Within RPBE, BH3 on an otherwise clean Rh(111) surface (1.01 intact molecules per nm²) is found to have a shortest bond from adsorbate B to surface Rh of 2.12 Å.
Within rev-vdW-DF2, BBB adsorbed on the Al/Rh-terminated RhAl(110) surface is found to have a shortest bond from adsorbate B to surface Rh of 1.97 Å, a shortest bond from adsorbate B to surface Al of 2.25 Å and a longest B-B bond length within the adsorbate of 1.62 Å.